DFT results

- VSeS (P63mc, #186): HSE theoretical smallest valence-to-conduction band separation at the same k-point 0.92 eV
- Cs2CoPdF6 (P4/mmm, #123): r2SCAN+U largest atomic magnetic moment 2.63 μB, lowest energy among non-FM spin configurations, referenced to FM -180 meV per magnetic atom
- RaCd2I4F2 (R-3m, #166): r2SCAN+rVV10 net spin moment 0.00 Bohr magnetons per atom
- Cs2ThTeO6 (P-3m1): HSE theoretical VBM–CBM gap 3.73 eV